Computed values

At the r²SCAN level, monoclinic LaCu2As2O4Te2 (C2/m) shows a formation energy per atom of -1.4 eV atom⁻¹. At the r²SCAN+rVV10 level, monoclinic Eu(NH3)2Br2 (C2/m) shows a formation energy per atom of -0.9 eV atom⁻¹. According to r²SCAN, tetragonal MgFeSb (P4/nmm) has a formation energy per atom of -0.2 eV atom⁻¹. According to r²SCAN, monoclinic NaFeNbS3 (P21/m) has a formation energy per atom of -1.1 eV atom⁻¹. At the r²SCAN level, orthorhombic FeIr3 (Pmmm) shows a formation energy per atom of -0.1 eV atom⁻¹. At the r²SCAN+rVV10 level, rhombohedral ordered Cs0.5Na0.5PbCl3 (R3) shows a formation energy per atom of -1.7 eV atom⁻¹. At the r²SCAN level, ErNi10Si2 (P4/nmm) shows a formation energy per atom of -0.4 eV atom⁻¹. According to r²SCAN, tetragonal V7Ir (I4/mmm) has a formation energy per atom of -0.3 eV atom⁻¹. According to r²SCAN, MnRh4Zn2Sn (P4/mmm) has a formation energy per atom of -0.5 eV atom⁻¹. At the r²SCAN+rVV10 level, KHg2RuCl8 (P-1) shows a formation energy per atom of -1.1 eV atom⁻¹. At the r²SCAN level, hexagonal ZrCu2Zn9 (P6/mmm) shows a formation energy per atom of -0.1 eV atom⁻¹. At the r²SCAN level, triclinic Ra3Nb2O2(PO4)4 (P-1) shows a formation energy per atom of -2.9 eV atom⁻¹. At the r²SCAN level, trigonal KVTeO6 (P-31c) shows a formation energy per atom of -1.8 eV atom⁻¹. At the r²SCAN+rVV10 level, BNH3F3 (Pbca) shows a formation energy per atom of -1.9 eV atom⁻¹. Experiment gives it a formation enthalpy of -1353.9 kJ/mol (single crystal, 298 K). According to r²SCAN+U, monoclinic Ba2CuMgFe2F14 (C2/c) has a formation energy per atom of -3.2 eV atom⁻¹. According to r²SCAN, rhombohedral AgZn2Al (R3m) has a formation energy per atom of 0.0 eV atom⁻¹.